Crystal; Symmetry; Case; Theory; Remark; Result
Ba4PbSeI2; P2/m; -4.5% isotropic strain within the (001) plane; HSE12s; -; computed energy gap 0.00 eV
WMoRuNi; Pmm2; -; DFT (r2SCAN); -; computed energy gap 0.00 eV
In7P5As2; I-4m2; -; GFN1-xTB (tight binding); without LO-TO splitting; highest optical phonon frequency at Γ 351 cm⁻¹
ZrW2MoSi4; C2/m; -; DFT (PBEsol); -; electronic density of states near the Fermi level (within about 0.2 eV) 0.578 states/eV per atom
AlSe2; P1; -; hybrid DFT (HSE06); -; computed energy gap 2.06 eV
Ga5SiTe4; I4/m; -; hybrid DFT (HSE06); -; heat of formation -0.13 eV/atom
LuSiO; R-3m; [11-20]–[1-100] shear strain: +1.12%; r2SCAN-L; -; directional harmonic mean hole mass ⟨1/m_h*⟩⁻¹ 0.608 m_e
TaRh; P4/mmm; -; PET-OMat-S (machine-learned potential); without LO-TO splitting; highest optical phonon frequency at Γ 180 cm⁻¹
Hf3Zr2In3; Immm; -; DFT (r2SCAN); -; V/N 21.9 Å³ per atom
CuRhF6; R-3; -; DFT (r2SCAN); -; maximum atom-resolved spin moment 0.937 Bohr magnetons
InGaSe2; P4/mmm; -; hybrid DFT (HSE06); -; computed energy gap 0.00 eV
Na2MnTeO6; R3; spins ferromagnetic; DFT (r2SCAN); -; "directional harmonic mean hole mass ⟨1/m_h*⟩⁻¹ 4.988 m_e; maximum atom-resolved spin moment 2.829 Bohr magnetons"